DFT results

compound & system & method & remark & order of magnitude, log10(k/s⁻¹), of the forward rate with zero-point vibrational energy correction at 125 °C & order of magnitude, log10(k/s⁻¹), of the forward rate with zero-point vibrational energy correction at 400 °C & log10 k_−1 (k_−1 in s⁻¹, reverse step, ZPE-corrected) at 125 °C & log10 k_−1 (k_−1 in s⁻¹, reverse step, ZPE-corrected) at 400 °C \\
\hline
SiO$_2$ on strained Si$_{0.75}$Ge$_{0.25}$(110), lattice-matched in-plane to Si & Si dangling bond (backed by three Si, a centre of the Pb family) near the interface, 0.7 Å into the Si0.75Ge0.25 from interface 2, total charge 0, reaction: Si• + HF → Si-F + H & LC-ωPBE + transition-state theory with a kT/h prefactor & one path at one site in one model; the released atom ends up bonded, not free; not checked against measurements & 0.9 & 6.0 & -1.9 & 4.4 \\